First-principles data

crystal  space group  case  theory  remark  isotropic ¹⁷⁷Hf hyperfine coupling a [MHz]  axial ¹⁷⁷Hf hyperfine coupling b (A∥ = a + 2b) [MHz]
monoclinic HfO₂  P2₁/c  N_O–Fᵢ complex, charge -1, spin 1/2, on the O site with 3 Hf at a mean 2.08 Å, about C1 symmetry, nucleus: Hf with 7 O at 2.04 to 2.25 Å, 4.37 Å from the atom with the most spin  DD-PBE0 on HSE06 geometries  this charge is never the stable one; the isotropic part lacks core polarization  7.87  1.10